Calculated properties

| Compound | Symmetry | System | Method | Remark | Result |
|---|---|---|---|---|---|
| Ti3AlC(1 0 0) slab | Pm-3m | - | the study of adsorption in HSE06+D4 (starting from r2SCAN's structures) | - | Cl adsorption energy (HSE06+D4) -2.62 eV |
| Ti2Nb2C3(3 1 -1) slab | C2/m | - | the study of adsorption in HSE06+D4 (starting from r2SCAN's structures) | - | Cl adsorption energy (HSE06+D4) -2.49 eV |
| La2AgAl3 | R-3m | (02-21) surface | the study of adsorption in HSE06+D4 (starting from r2SCAN's structures) | - | Cl adsorption energy (HSE06+D4) -2.71 eV; HSE06-D4 adsorption energy of OH -2.00 eV; HSE06-D4 adsorption energy of Cl relative to that of OH -0.714 eV |
| Ti2NiSi2(2 0 -1) slab | C2/m | - | the study of adsorption in HSE06+D4 (starting from r2SCAN's structures) | - | Cl adsorption energy (HSE06+D4) -2.24 eV |
| Ti4GaN2(1 3 0) slab | Cmcm | - | the study of adsorption in HSE06+D4 (starting from r2SCAN's structures) | - | Cl adsorption energy (HSE06+D4) -2.83 eV |
| Y2Al3Si | R-3m | (0001) surface | the study of adsorption in HSE06+D4 (starting from r2SCAN's structures) | - | Cl adsorption energy (HSE06+D4) -2.42 eV |
| Ti3NbGe2C2(10-10) slab | P3m1 | - | the study of adsorption in HSE06+D4 (starting from r2SCAN's structures) | on one of two sides that nearly tie | Cl adsorption energy (HSE06+D4) -1.88 eV |
| ScTi2N3 | Immm | (010) surface | the study of adsorption in HSE06+D4 (starting from r2SCAN's structures) | - | Cl adsorption energy (HSE06+D4) -2.08 eV |
| ScIrAl5(1 1 2) slab | P4/mmm | - | the study of adsorption in HSE06+D4 (starting from r2SCAN's structures) | - | Cl adsorption energy (HSE06+D4) -2.21 eV |
| BaCrN2(0 1 0) slab | Cmce | - | the study of adsorption in HSE06+D4 (starting from r2SCAN's structures) | - | Cl adsorption energy (HSE06+D4) -2.53 eV |
| Ti2IrGa3(11-20) slab | P63/mmc | - | the study of adsorption in HSE06+D4 (starting from r2SCAN's structures) | - | Cl adsorption energy (HSE06+D4) -2.503 eV |
| Mg4NiPb | P4/nbm | (001) surface | the study of adsorption in HSE06+D4 (starting from r2SCAN's structures) | - | Cl adsorption energy (HSE06+D4) -1.89 eV; HSE06-D4 adsorption energy of OH -1.56 eV; HSE06-D4 adsorption energy of Cl relative to that of OH -0.326 eV |